{"compound": "Br1 I3 Pd1 Rb2", "space_group": "Amm2", "method": "r2SCAN+rVV10 shifted to the HSE06 gap", "theoretical absorption threshold measured from the band-gap energy [eV]": 0.95, "absorption threshold for vertical transitions at α = 10 μm⁻¹ [eV]": 2.96, "coefficient of direct absorption for 589 nm light [per μm]": 0.00, "ideal solar conversion efficiency of a 0.5 micron thick PV cell without phonon-assisted absorption [%]": 5.5}
{"compound": "C2 F5 La4", "space_group": "Immm", "method": "r²SCAN", "elastic stiffness C44 [GPa]": 19.3, "elastic stiffness C55 [GPa]": 38.7, "elastic stiffness C66 [GPa]": 37.4}
{"compound": "YRh2Zn", "space_group": "Fm-3m", "method": "r²SCAN", "plasma frequency ωp [eV]": 5.17, "rms electron group velocity at EF [×10⁵ m/s]": 5.70, "resistivity–mean free path product (ρλ) [×10⁻¹⁶ Ω m²]": 11.0}
{"compound": "Au3 Bi2 Fr1 K2", "space_group": "R-3m", "method": "r2SCAN+rVV10", "energy above the hull (EAH) [meV/atom]": 0.0, "crystallographic density Dx [g/cc]": 8.38, "formation enthalpy with spin-orbit coupling [eV/atom]": -0.391}
{"compound": "Al2 Mo3 V3", "space_group": "R32", "method": "r²SCAN", "formation enthalpy [eV/atom]": -0.26}
{"compound": "S1 Sn3 Te2", "space_group": "C2/c", "method": "HSE", "theoretical Eg (with SOC) [eV]": 0.08}
{"compound": "Br4 Ga2 Pb1", "space_group": "Cmmm", "method": "r2SCAN+rVV10", "volume [Å³ per atom]": 33.4}
{"compound": "Ga5 Rh3", "space_group": "P-1", "method": "r²SCAN", "volume [Å³ per atom]": 15.0}
{"compound": "C12H23NO4", "space_group": "Cc", "method": "r2SCAN+rVV10", "average electron effective mass [m0]": 7.60}
{"compound": "Ca2 O4 Sn1", "space_group": "P42/ncm", "method": "r²SCAN", "theoretical Eg^dir (with SOC) [eV]": 3.90, "measured": "Ca2 O4 Sn1 (Pbam): band gap = 5.05 eV"}
{"compound": "K3NaNp2S6", "space_group": "C2/m", "method": "r2SCAN+rVV10", "theoretical band gap [eV]": 1.17}
{"compound": "Cl1 Fr1", "space_group": "Fm-3m", "method": "r2SCAN+rVV10", "ΔE(VB1–VB2) [eV]": 0.00}
{"compound": "F8 Fe5 O2", "space_group": "P21", "method": "r2SCAN+U", "bulk modulus B [GPa]": 120}
{"compound": "Bi1 Na5 O5", "space_group": "C2/m", "method": "r2SCAN shifted to the HSE06 gap", "theoretical absorption threshold measured from the band-gap energy [eV]": 0.48, "absorption threshold for vertical transitions at α = 10 μm⁻¹ [eV]": 3.26, "coefficient of direct absorption for 589 nm light [per μm]": 0.00, "ideal solar conversion efficiency of a 0.5 micron thick PV cell without phonon-assisted absorption [%]": 4.6}
{"compound": "Al5 Ni2 Y1", "space_group": "I4/mmm", "method": "r²SCAN", "real permittivity ε′ at 633 nm": 0.91, "dielectric loss factor ε″ at 633 nm wavelength": 17}
{"compound": "MgGa2SiN4", "space_group": "I-42m", "method": "r2SCAN shifted to the HSE06 gap", "long-wavelength index of refraction": 2.11, "ε∞": 4.45, "real part of the complex refractive index at 589 nm": 2.16, "optical birefringence (λ → ∞)": 0.018, "birefringence value (Δn) at λ = 589 nm": 0.021, "Abbe number": 34}